Calculated properties

Calculations on the Au-Ag-Zn-Ni compound Au6Ag15Zn10Ni2 [P1] (far configuration) with PBEsol (remark: doubtful) yield a pair interaction energy E_int (negative values indicate attraction) of 0.059 eV.

Calculations on a neutral Mg vacancy (V_Mg) in Mg6SiO8 [Fm-3m] (60-atom supercell) with PBEsol yield a net spin magnetization integrated over the cell of 2 Bohr magnetons and a largest single-site spin moment (m_max) of 0.187 Bohr magnetons.